DFT results

1. alpha-quartz SiO2 [P3221, No. 154], V_Si-Ge_Si associate, charge 0, atom: O with 2 O at 1.45 to 1.46 Å, part of the defect: r2SCAN ΔSCF (remark: such values missed their lab check) initial-state O 1s binding-energy shift with respect to the pristine crystal 3.73 eV
2. hydroxylated α-Al2O3(0001) (15.3 bridging OH/nm²), surface O atom (bonded to H and Al, and to Mo of the adsorbate; donating 2 H bonds to O; 0.7 Å above the adsorbate-free surface's top heavy atom) beside intact adsorbed MoOCl4, adsorption density 0.73 nm⁻²: r2SCAN ΔSCF on r2SCAN+rVV10 geometries (remark: its lab check passed, but had no case like this; a bond of the surface opens) initial-state contribution to the O 1s core-level shift relative to the substrate peak 2.45 eV